DFT results

ordered AlP₀.₇₅As₀.₂₅ [P4̄m2], +0.75% equibiaxial strain in (001) by PBE → lowest zone-centre optic mode frequency (negative when imaginary) 97.33 cm⁻¹, mean high-frequency relative permittivity 8.510, orientationally averaged refractive index in the long-wavelength limit 2.917
AgBr [F4̄3m], +1.5% equibiaxial strain in (001) by PBE → lowest zone-centre optic mode frequency (negative when imaginary) 91.13 cm⁻¹
half-Heusler BiNiSc by PBEsol → lowest zone-centre optic mode frequency (negative when imaginary) 180.8 cm⁻¹
NbGaC₂ [P6₃mc], under biaxial strain of +3% in the (112̄0) plane, other dimensions fixed by PBEsol → lowest zone-centre optic mode frequency (negative when imaginary) 80.37 cm⁻¹